First-principles data

Q: What does hybrid DFT (HSE06) give for HgCd2ZnS4 in Pmn21 (carriers: electrons)?
A: The HSE06 electron effective mass along the lightest direction is 0.16 m0, the effective mass m* of electrons along the axis of largest mass from the HSE06 hybrid functional is 0.18 m0, the assured HSE06 electron DOS effective mass is 0.16 m0, the HSE06 Fermi surface complexity factor for electrons is 0.9, the assured electron complexity factor (HSE06) is 0.9 and the HSE06 minimum direct CB1–CB2 splitting near the CBM is 1.3 eV.